First-principles data

AlAs (F-43m) with 6.25% of the Al atoms replaced by Sn (1.4×10²¹ cm⁻³), periodic array of neutral dopants, at the undoped r2SCAN lattice, no spin-orbit coupling by TASK on r2SCAN geometries (remark: not checked against measurements; its carriers are neither clearly free nor bound) -> fraction of the conduction band edge state on tin 8.6 %, exchange splitting of the conduction band minimum (minority minus majority spin) 0.068 eV